First-principles data

Formula; Space group; Theory; Cohesive energy with spin-orbit coupling [eV/atom]
CoIrMn2Si2Ti2; P-4m2, #115; DFT-r2SCAN; 5.13
BLaO6W; P21, #4; DFT-r2SCAN; 6.76
Rb2WO2F4; C2/m; DFT-r2SCAN; 4.78
Mg2CrTaN4; P2/m; DFT-r2SCAN; 5.40
LuO19Ta7; P-6c2, #188; DFT-r2SCAN; 7.28
H2HfS; R3m, #160; DFT-r2SCAN; 4.40
Cl2Hf; P21/m, #11; r2SCAN+rVV10; 4.78
Ca8N4Pt; F-43m, #216; DFT-r2SCAN; 3.98
Cl6S8W; P-1, #2; r2SCAN+rVV10; 3.20
Na5O16W4Y; I41/a, #88; DFT-r2SCAN; 5.80
F8OOs2; C2/m, #12; r2SCAN+rVV10; 4.23
Os2O5; C2/c; DFT-r2SCAN; 5.35